DFT results

Crystal & Symmetry & Theory & Remark & Result \\
\hline
orthorhombic BaSrMgSbAs & Cmc2$_1$ & r²SCAN+rVV10 & - & field gradient Vzz (Sb) -13.6 ×10²¹ V/m²; field gradient's asymmetry (Sb) 0.97; quadrupole coupling size (Sb) 179 MHz; highest NQR line (Sb) 47.5 MHz; field gradient Vzz (As) -6.35 ×10²¹ V/m²; field gradient's asymmetry (As) 0.67 \\
rhombohedral mercury indium protactinium iodide HgIn$_2$PaI$_6$ & R3 & r²SCAN+rVV10 & - & electrons per atom (filled shells, Hg 5d) 10; band centre from the valence band top (filled shells, Hg 5d) -5.46 eV; electrons per atom (filled shells, In 5s) 1.9; band centre from the valence band top (filled shells, In 5s) -3.31 eV; electrons per atom (filled shells, In 5p) 1.0; electrons per atom (filled shells, Pa 6d) 2.4 \\
monoclinic DyTiO$_3$Cl & C2/m & DFT-r2SCAN & 4f levels left out & theoretical band gap 3.72 eV \\
orthorhombic ScPdGa intermetallic & Pnma & DFT-r2SCAN & - & elastic constant (C44) 55.1 GPa; elastic constant (C55) 22.3 GPa; elastic constant (C66) 28.7 GPa \\
orthorhombic CoPd$_2$ intermetallic & Pnma & DFT-r2SCAN & - & mean Bader charge (Co) 0.52 e; mean Bader charge (Pd) -0.26 e \\
triclinic C$_{12}$H$_{20}$Cl$_8$N$_2$Ni$_3$O$_2$ & P-1 & r²SCAN+rVV10 & - & formation energy -0.48 eV/atom \\
orthorhombic VNiZn intermetallic & Pmmn & DFT-r2SCAN & - & states at the Fermi level per eV per atom of its element (V 3d) 0.99; states at the Fermi level per eV per atom of its element (Ni 3d) 0.55; states at the Fermi level per eV per atom of its element (Zn 3d) 0.006 \\
BaMg2Zn & Cmcm & DFT-r2SCAN & - & permittivity at 633 nm (ε1) -9.7; permittivity at 633 nm (ε2) 19 \\